## L21 FeCo2Ga, +1.5% uniaxial strain along [111], other dimensions held
DFT-LDA results
density of states within about 0.2 eV of the Fermi level: 0.358 states/eV per atom
mean Fermi velocity: 5.036 10⁵ m/s
spin polarisation near the Fermi level: 29.57 %
largest spin moment on one atom: 2.672 μB

## CoNiAg [I4mm, No. 107]
DFT-LDA results
density of states within about 0.2 eV of the Fermi level: 0.939 states/eV per atom
mean Fermi velocity: 2.786 10⁵ m/s
spin polarisation near the Fermi level: -62.65 %
largest spin moment on one atom: 1.559 μB

## TiRu2IrAl2 [Cmmm, No. 65]
optB88-vdW results
density of states within about 0.2 eV of the Fermi level: 0.401 states/eV per atom

## FeNi5 [Cmmm, No. 65]
r²SCAN+rVV10 results
density of states within about 0.2 eV of the Fermi level: 0.681 states/eV per atom
spin polarisation near the Fermi level: -55.82 %
largest spin moment on one atom: 3.150 μB

## YAu2Si2 [I4/mmm, No. 139], on the lattice of YFe2Si2
vdW-DF3-opt2 results
density of states within about 0.2 eV of the Fermi level: 0.213 states/eV per atom

## CaCdAgIn [F-43m, No. 216]
LDA (VWN) results
density of states within about 0.2 eV of the Fermi level: 0.348 states/eV per atom
mean Fermi velocity: 8.852 10⁵ m/s

## MgCdPt2In2 [P-4m2], +1% biaxial strain in the (001) plane
rMS-RPBEl results
density of states within about 0.2 eV of the Fermi level: 0.415 states/eV per atom

## Ti3Ru [Immm, No. 71], +2% biaxial strain in the (001) plane
HLE17 results
density of states within about 0.2 eV of the Fermi level: 1.296 states/eV per atom
mean Fermi velocity: 2.430 10⁵ m/s

## Au3Zn [P4/mmm, No. 123]
DFT-LDA results
density of states within about 0.2 eV of the Fermi level: 0.280 states/eV per atom
mean Fermi velocity: 11.28 10⁵ m/s
shear modulus (Hill average): 34.91 GPa
Young's modulus (Hill average): 99.15 GPa
elastic constant C11: 245.8 GPa
elastic constant C12: 181.3 GPa

## TaNb5 [Cmmm], on the lattice of TaMo5
DFT-LDA results
density of states within about 0.2 eV of the Fermi level: 1.287 states/eV per atom

## CaCuGe [P-6m2, No. 187]
r²SCAN+SOC results
remark: doubtful
density of states within about 0.2 eV of the Fermi level: 0.329 states/eV per atom
mean Fermi velocity: 6.738 10⁵ m/s

## Zr2VAl3 [R-3m, No. 166]
GGA-PBEsol results
density of states within about 0.2 eV of the Fermi level: 1.010 states/eV per atom
spin polarisation near the Fermi level: -2.03 %
largest spin moment on one atom: 0.150 μB

## CoAg2Cu [P4/mmm, No. 123]
SCAN results
density of states within about 0.2 eV of the Fermi level: 0.362 states/eV per atom
mean Fermi velocity: 6.311 10⁵ m/s
spin polarisation near the Fermi level: -24.66 %
largest spin moment on one atom: 2.119 μB

## YAuC2 [Amm2, No. 38]
r²SCAN results
density of states within about 0.2 eV of the Fermi level: 0.218 states/eV per atom
mean Fermi velocity: 5.188 10⁵ m/s
Drude plasma energy (mean over directions): 3.443 eV
resistivity times mean free path, ρλ (mean over directions): 24.41 10⁻¹⁶ Ω m²

## RuIr2CuAl4 [P4mm]
LDA (VWN) results
density of states within about 0.2 eV of the Fermi level: 0.237 states/eV per atom

## Sc4PtAg3 [P4/mmm, No. 123]
r²SCAN results
density of states within about 0.2 eV of the Fermi level: 0.711 states/eV per atom

## Co3Si [P63/mmc]
TM results
density of states within about 0.2 eV of the Fermi level: 0.962 states/eV per atom

## TiAg2 [P4/nmm, No. 129]
DFT-LDA results
density of states within about 0.2 eV of the Fermi level: 0.548 states/eV per atom

## Ta [Pm-3n]
HSE results
density of states within about 0.2 eV of the Fermi level: 0.418 states/eV per atom

## La6Al2O [Fm-3m, No. 225], +0.75% uniaxial strain along [110]
r²SCAN+SOC results
density of states within about 0.2 eV of the Fermi level: 0.909 states/eV per atom
energy relative to the unstrained cell: 0.319 meV/atom
uniaxial stress, positive in tension: 0.476 GPa

## BaOsO3 [Pm-3m], at 16 GPa
r²SCAN results
density of states within about 0.2 eV of the Fermi level: 0.746 states/eV per atom

## HfAlC2 [P4/mmm, No. 123], -2.4% uniaxial strain along [001]
HISS results
density of states within about 0.2 eV of the Fermi level: 0.482 states/eV per atom
mean Fermi velocity: 5.189 10⁵ m/s
energy relative to the unstrained cell: 8.563 meV/atom
uniaxial stress, positive in tension: -9.903 GPa

## HfTiSe2Te2 [P-3m1, No. 164], +1% uniaxial strain along [11-20]
r²SCAN+D3(BJ) results
density of states within about 0.2 eV of the Fermi level: 0.407 states/eV per atom
energy relative to the unstrained cell: 0.759 meV/atom
uniaxial stress, positive in tension: 0.929 GPa

## TiRu3 [Pm-3m, No. 221]
r²SCAN+SOC results
density of states within about 0.2 eV of the Fermi level: 1.099 states/eV per atom

## TaRh2 [Cmcm, No. 63]
optB88-vdW results
density of states within about 0.2 eV of the Fermi level: 0.680 states/eV per atom

## Sr2Cu2Ag [Immm]
GGA-PBEsol results
density of states within about 0.2 eV of the Fermi level: 0.552 states/eV per atom
shear modulus (Hill average): 15.77 GPa
Young's modulus (Hill average): 42.42 GPa
Drude plasma energy (mean over directions): 3.854 eV
resistivity times mean free path, ρλ (mean over directions): 17.96 10⁻¹⁶ Ω m²
Poisson's ratio (Hill average): 0.345

## CaLaN4 [C2, No. 5]
HSE results
density of states within about 0.2 eV of the Fermi level: 0.358 states/eV per atom

## YZr2Rh3 [P4/mmm, No. 123]
HSE results
density of states within about 0.2 eV of the Fermi level: 0.610 states/eV per atom

## ScTaGa [P4/nmm, No. 129]
r²SCAN+rVV10 results
remark: doubtful
density of states within about 0.2 eV of the Fermi level: 0.456 states/eV per atom

## TaNi2Al [Fm-3m, No. 225]
HISS results
density of states within about 0.2 eV of the Fermi level: 0.325 states/eV per atom
mean Fermi velocity: 5.670 10⁵ m/s

## ZrP2 [P6/mmm, No. 191], on the lattice of ZrGa2
GGA-PBEsol results
density of states within about 0.2 eV of the Fermi level: 0.536 states/eV per atom
mean Fermi velocity: 7.414 10⁵ m/s

## Rh7Al [Fm-3m, No. 225]
r²SCAN results
density of states within about 0.2 eV of the Fermi level: 0.939 states/eV per atom